Computed values

Calculations on cubic CrIrGa₂ (#225) with r²SCAN yield a density of states within about 0.4 eV of the Fermi level of 0.371 states/eV per atom, a spin polarisation near the Fermi level of 56.64 % and a largest spin moment on one atom of 3.379 μB. With HSE12s, we obtain for orthorhombic ordered Ta₀.₂₅Nb₀.₇₅Au₂ (#71) a volume of 17 Å³/atom. With v2-sregTM, we obtain for a (0001)-oriented rhombohedral Fe₄Co₃ surface (#166) (17.0 Å thick layer) a net moment of 2.3 μB/atom. Calculations on the (001) surface of ZrTa5Mo6 (Immm) (20.4 Å film) with HSE03 yield a work function of 4.8 eV. Calculations on a (112̄0)-oriented rhombohedral CsYbS₂ surface (#166) (5.9 Å thick layer) with HSE yield a mean distance to the nearest neighbour of 2.828 Å, a distance between the film's outermost nuclei of 5.129 Å and a shortest distance between two atoms of 2.533 Å. With rVV10, we obtain for the neutral C interstitial (Cᵢ) in tetragonal CaScSe₂ (#129) (32-site supercell, all Δμ = 0 relative to the elemental phases) (remark: doubtful: it includes the strain energy of another functional's geometry) a defect formation energy of 2.3 eV. Calculations on tetragonal ThCuAsO (#129) with MACE-MPA-0 (machine-learned potential) yield an energy of formation of -2.0 eV/atom. With mTASK, we obtain for neutral Zr on the Pd site (Zr_Pd) (next to 8 Pd and 4 Sc) in tetragonal ScZrPd₆ (#123) (32-site supercell) (remark: doubtful) a density of states within about 0.4 eV of the Fermi level of 0.314 states/eV per atom. Calculations on Zr2VCo3 (P63/mmc) with SevenNet-l3i5 (machine-learned potential) yield a lowest optical phonon at the zone centre (negative if imaginary) of 69.30 cm⁻¹. Calculations on a (100)-oriented tetragonal ScFe₄P₂ surface (#136) (10.2 Å thick layer) with GGA-PBEsol yield a calculated band gap of 0.0 eV. With GGA-PBEsol, we obtain for AlGaNb2O8 (Cm) a volume of 12 Å³/atom. Calculations on I on the Cl site (I_Cl) in trigonal KAgOsCl₆ (#149) (1-in-18 replacement) with GGA-PBEsol yield a substitution energy of 0.6 eV. Calculations on neutral C on the Si site (C_Si) (site 6 of 10) in monoclinic ordered Ge₀.₅Si₆.₅C (#8) (32-site supercell, all Δμ = 0 relative to the elemental phases) with rSCAN (remark: doubtful: it includes the strain energy of another functional's geometry) yield a defect formation energy of 1.1 eV. With SCAN+rVV10, we obtain for As substituting for W in Ba3W2O9 (R-3c) (1 in 4) a net spin moment of the cell of 1 μB and a largest spin moment on one atom of 0.197 μB. With r²SCAN, we obtain for Y on the La site (Y_La) in rhombohedral RbK₂LaBr₆ (#146) (1-in-4 replacement) a substitution energy of 0.3 eV. With MACE-MPA-0 (machine-learned potential), we obtain for the neutral Cs self-interstitial (Csᵢ) in monoclinic CsC₂O₂ (#12) (40-site supercell, all Δμ = 0 relative to the elemental phases) (remark: doubtful: it relaxed to a cell whose proportions differ from the given one's by over 8%) a defect formation energy of -0.4 eV. With DD-PBE0, we obtain for Ir substituting for Si (site 2 of 5) in 15R-SiC (R3m) (1 in 20) (remark: doubtful: the moment doesn't fit the electron count, so bands are partly filled on this k-mesh) a calculated widest gap near the Fermi level of 0.733 eV, a calculated gap between filled and empty levels of 0.000 eV, a net spin moment of the cell of 0.750 μB and a largest spin moment on one atom of 0.302 μB. In the lab, undoped SiC (15R, R3m) shows a band gap of 3.0 eV (indirect). With HSE, we obtain for Sn on the Ga site (Sn_Ga) (site 2 of 2) in tetragonal Ga₃BP₄ (#115) (1-in-12 replacement) a calculated gap between filled and empty levels of 0.000 eV. Calculations on Li on the Na site (Li_Na) in tetragonal sodium metagallate (NaGaO₂) (#122) (1-in-8 replacement) with r²SCAN yield an onset of strong absorption (10 per μm) of 4.528 eV, a reflectance at 589 nm of 7.537 %, a refractive index at 589 nm of 1.757, an extinction coefficient at 589 nm of 0.000, a refractive index at 193 nm of 1.671 and an extinction coefficient at 193 nm of 0.622. With PBEsol+U, we obtain for Pt on the Be site (Pt_Be) in cubic beryllium telluride (BeTe) (#216) (1-in-16 replacement) (remark: doubtful: the moment doesn't fit the electron count, so bands are partly filled on this k-mesh) a net spin moment of the cell of 0.885 μB and a largest spin moment on one atom of 0.312 μB. Calculations on As on the Al site (As_Al) (12-fold site) in epsilon-Fe₅Al₈ (1-in-16 replacement) with MACE-MPA-0 (machine-learned potential) yield a substitution energy of 1.0 eV. With AM05, we obtain for Si on the O site (Si_O) (site 1 of 2) in hexagonal BaFeO₃ (1-in-18 replacement) (remark: doubtful: it includes the strain energy of another functional's geometry) a substitution energy of 2.8 eV. With MACE-MPA-0 (machine-learned potential), we obtain for Mg2ZnHgSSe3 (Pm) a bulk modulus of 48 GPa. Calculations on a neutral Hf-site vacancy (V_Hf) in tetragonal HfTiMoNi (#99) (32-site supercell) with optPBE-vdW yield a density of states within about 0.4 eV of the Fermi level of 0.945 states/eV per atom. With HSE, we obtain for a neutral N vacancy (site 1 of 5) in Hf8CN7 (P2/m) (32-atom cell) a density of states within about 0.4 eV of the Fermi level of 0.195 states/eV per atom. With r²SCAN, we obtain for Ge on the Cd site (Ge_Cd) in stannite Cu₂CdSiTe₄ (1-in-4 replacement) a lattice constant a of 6.177 Å, a lattice constant c of 11.80 Å, a mean distance from the doped site to its 4 nearest neighbours of 2.892 Å and a change in volume per atom of 0.463 %. Calculations on trigonal Cu₃Ru₃Nb₂ (#164) with PET-OMat-S (machine-learned potential) yield a volume of 14 Å³/atom. Calculations on a neutral Hf-site vacancy (V_Hf) (site 1 of 2) in tetragonal HfTaNbC₃ (#99) (48-site supercell) with HSE yield a density of states within about 0.4 eV of the Fermi level of 0.214 states/eV per atom. With HISS, we obtain for I on the S site (I_S) in a sheet of GaSF (1-in-12 replacement) a calculated widest gap near the Fermi level of 4.711 eV and a largest spin moment on one atom of 0.023 μB. Calculations on Ag4Zn5 (I4/mmm) with GGA-PBEsol yield a volume of 15 Å³/atom. Calculations on a (010)-oriented monoclinic SrAuSbSe₃ surface (#11) (6.0 Å thick layer) with rMS-RPBEl yield an ionization energy of 4.6 eV. Calculations on a (100)-oriented tetragonal LiSrBi surface (#129) (9.6 Å thick layer) with GGA-PBEsol yield a calculated smallest direct gap of 0.295 eV.